DFT results

At the r2SCAN level, Ti2CuGa (Fm-3m) shows an in-plane strain for the best match to the ZnO(0001) substrate without symmetry breaking of 14.7 %, a MCIA on ZnO(0001) (mismatch ≤ 2%) of 118 Å² and a misfit strain for the best simple lattice match to ZnO(0001) of 19.1 %.